According to r2SCAN meta-GGA, polar orthorhombic HfO2 (space group Pca2_1) with compensating V_O on 3.12% of O sites and Al on 12.5% of cation sites, the dopants filling adjacent cation planes normal to the b axis in turn (zero stress, Hf28Al4O62 supercell, single domain, axis 1 ∥ long axis, axis 3 ∥ P (fluorite reference)) (remark: not checked against measurements) has an elastic constant C11 of 333 GPa, an elastic constant C22 of 375 GPa, an elastic constant C33 of 361 GPa, an elastic constant C23 of 120 GPa, an elastic constant C13 of 95 GPa and an elastic constant C12 of 128 GPa. According to optB88-vdW//rev-vdW-DF2, the reaction HBr* → Br* + H* on Si/Ti-terminated C54-TiSi2(131) (axes a < b < c) (remark: the same calculation in rev-vdW-DF2 missed its lab check; the saddle is mainly another motion than the bond's breaking) has an intrinsic activation energy of the surface step, from the adsorbed reactant of 0.03 eV and a transition-state energy relative to the gas-phase reactant of -0.21 eV. At the RPBE//rev-vdW-DF2 level, the elementary step BHCl* + * → BH* + Cl* on Rh(111) (remark: not checked against measurements) shows an energy of reaction with all species adsorbed separately of -0.69 eV. At the rev-vdW-DF2 level, the reaction CH3CCCCH3* → CH3CC* + CH3C* on Al/Ni-terminated NiAl(110) shows a transition-state C–C bond length for the bond being broken of 2.16 Å, an abs(ν_imag) at the TS, rigid slab of 226 cm^-1, a q_Bader(ads) at the TS of -2.18 e and a ΔZPE‡ (forward) of -0.07 eV. According to HSE06 hybrid DFT, a regular Si-Si bond with added O near the interface of nitrided SiO2 on Si(001) (1.2 Å on the silicon side of interface no. 1) (remark: one site in one model) has a net spin polarization N↑ − N↓ in charge state 0 of 0.00 μ_B, a d(O–Si), shortest bond of the O atom, q = 0 of 1.622 Å and an intrinsic atomic orbital (IAO) partial charge of O in charge state 0 of -0.91 e. At the scalar-relativistic r²SCAN level, an isolated pair of neutral Ga and I atoms (lowest electronic state found) shows a HOMO level at 0.3 Å separation of -3.16 eV, a HOMO level at 0.35 Å separation of -4.42 eV, a HOMO level at 0.4 Å separation of -1.61 eV, a HOMO level at 0.45 Å separation of -2.75 eV, a HOMO level at 0.5 Å separation of -2.52 eV and a HOMO level at 0.6 Å separation of -2.51 eV. According to r²SCAN + Boltzmann transport with a constant mean free path, Mg2Ir5ZnB2 (space group P4/mbm) (r2SCAN structure) (remark: this method missed its lab check; so anisotropic that a polycrystal's value can lie far from the mean) has a Hall carrier concentration nH at 295 K (from the magnitude of the mean RH) of 5.93 ×10²² cm⁻³ and a Hall mobility μH at 295 K per nanometer of mean free path of 0.840 cm²/(V s). At the ωB97X-D3(BJ) level, gaseous SiHCl2 (name: dichlorosilyl radical) shows a Si–H distance of 1.485 Å, a Si(center)–Cl(ligand) distance of 2.045 Å, a θ(Cl–Si–Cl) of 110 degrees and a chlorine–silicon–hydrogen angle of 108 degrees. According to harmonic transition-state theory on optB88-vdW//rev-vdW-DF2, Mo(OH)Cl4_ads + H_ads → MoCl4_ads + H2O_ads on the Si termination of hexagonal MoSi2(10-11) (remark: the same calculation in rev-vdW-DF2 missed its lab check on barriers; the surface itself rearranges; the saddle is only one stage's, and another may be higher; DFT didn't follow the whole path) has a log10(kf/s⁻¹) at 200 °C, per site at unit coverages of -7.5, a log10(kf/s⁻¹) at 300 °C, per site at unit coverages of -3.9, a log10(kf/s⁻¹) at 400 °C, per site at unit coverages of -1.4 and a log10 of the reverse rate coefficient in s⁻¹ per surface site at 300 °C, for unit coverages of the reacting species of 5.6. At the r²SCAN+rVV10 level, (cyclopentadienyl)tris(dimethylamido)hafnium adsorbed on a full inhibitor layer of pivalic acid (bound by tBuCOOH + OH* → C5H9O2* + H2O; 2.8 per nm²) on amorphous SiO2 with 4.1 OH per nm² (1.45 nm² cell) (remark: one patch of a glass that a learned potential made; the slab has a lower form) shows a minimum H(molecule)–O(surface) distance of 2.51 Å, a height of the precursor's Hf relative to the undisturbed layer's topmost non-H atom of 0.6 Å and a net Bader charge of the adsorbed molecule of 0.02 e. According to r²SCAN+rVV10, the reaction Si-C + H2 → Si-H + H-C of one molecule with one Si-C bond in SiBCN glass (H atomic fraction 8%, model stoichiometry Si28B24N54C8H10) (for one representative 1.9 Å Si–C bond, attacked Si coordinated by 3 N and 1 C, leaving C by 2 B and 2 Si, at 99°, 107° and 119° to the breaking bond) (remark: the glass is a bond-switching model; this glass's gap and easiest reactions may be those of defects) has a zero-point shift in the energy of the molecular precursor state at the bond (free gas and empty glass as reference) of 0.06 eV and a ZPE correction to ΔE_rxn (relative to the separated gas molecule and glass) of 0.27 eV. At the rev-vdW-DF2 level, ring opening of adsorbed cyclo[CCCCHCH] to adsorbed CCHCHCC on the mixed Al/Ir-terminated IrAl(110) surface (remark: not checked against measurements) shows an energy of reaction with all species adsorbed separately of -0.85 eV.